Simulation summary

According to r2SCAN, MoZr3N6 (Pna21) has a formation enthalpy of -1.29 eV per atom.